Task: estimate the DFT-r2SCAN result for Ru substituting for Sb in Cu3SbSe4 [I-42m] (1 in 4).
Answer: a-axis length 5.601 angstrom, c-axis length 11.25 angstrom, mean dopant–neighbour distance over the 4 closest atoms 2.363 angstrom and lattice volume change on a per-atom basis -2.563 %

Task: estimate the DFT-HSE06 result for Cs₂NaAs [P6₃/mmc, #194].
Answer: density 3.562 g cm⁻³, avg. NN distance rNN 3.411 angstrom, a-axis length 5.394 angstrom, c-axis length 13.46 angstrom and average distance between Cs and its 11 nearest neighbours 3.942 angstrom

Q: What does PBEsol+DMFT give for a neutral Cr antisite on the Ti site (Cr_Ti) (site 4 of 4) in Ti₄Cr₂C₃N₃ [P3m1, #156] (48 atoms/cell)?
A: The max. long-lived d moment (PM state) is 2.450 μ_B and the largest instantaneous d-shell magnetic moment is 2.798 μ_B.

Task: estimate the DFT-HSE06 result for IrSiTe [P2₁/c, #14].
Answer: computed Eg^dir 1.783 eV

Q: What does DFT-r2SCAN give for Na on the vanadium site (Na_V) (site 2 of 4) in SrV₄O₁₀ [P-1, #2] (1 of 8 replaced) (remark: doubtful)?
A: The total spin magnetic moment of the cell is 0.000 μ_B and the maximum site-projected spin moment is 0.886 μ_B.

Q: What does DFT-HSE06 give for a neutral Bi antisite on the Te site (Bi_Te) (next to 1 Bi, 1 Ge and 2 Sb) in GeBiSbTe₄ [P2, #3] (28-atom host supercell, chemical potentials taken from the elemental phases) (remark: doubtful: it includes the strain energy of another functional's geometry)?
A: The formation enthalpy is 0.6 eV.

Q: What does DFT-PBEsol give for the (001) surface plane of Ca₅Se₄Te [I4/m, #87] (6.0 Å slab)?
A: The ionization potential is 4.9 eV.

Task: estimate the DFT-HSE06 result for Ag on the Cu site (Ag_Cu) in YCuTe₂ [P2/m, #10] (12.5% Ag doping).
Answer: a-axis length 6.993 angstrom, b 4.358 angstrom, c-axis length 7.543 angstrom, mean dopant–neighbour distance over the 4 closest atoms 2.762 angstrom and lattice volume change on a per-atom basis 1.419 %

Task: estimate the DFT-PBEsol result for the (001) surface of SrPdSi [P213] (9.7 Å film).
Answer: vacuum work function 3.3 eV

Q: What does HISS give for the (010) surface of BaSrCrO4 [P21/m] (8.7 Å film)?
A: The ionization potential is 5.8 eV.

Q: What does DD-RSH-CAM give for In₂Al₂P₃As [Fmm2, #42]?
A: The computed largest eigenvalue gap in the neighborhood of the Fermi level is 2.081 eV and the computed energy gap between occupied and unoccupied states is 2.081 eV.

Q: What does DFT-PBEsol give for As on the Se site (As_Se) in Li₃TaSSe₃ [R3m, #160] (1 of 12 replaced)?
A: The energy of substitution is 2.7 eV.